Calculated properties

Q: What does PBE give for Na2LiN3O6 (Imm2, orthorhombic) (remark: doubtful: the cell and its end members may not have kept one structure)?
A: The mixing enthalpy with respect to Imm2 NaNO2 and Imm2 LiNO2 is 10.62 meV atom⁻¹.

Task: estimate the PBEsol result for NaLi2N3O6 (Imm2, orthorhombic) (remark: doubtful: the cell and its end members may not have kept one structure).
Answer: mixing enthalpy with respect to Imm2 NaNO2 and Imm2 LiNO2 12.58 meV atom⁻¹